Task: estimate the GGA-PBEsol result for Si3Ge5 (Pmm2) ((100) biaxial strain, ε = -1.5%).
Answer: lowest optical-branch frequency at the BZ center (negative for an imaginary mode) 75.20 cm⁻¹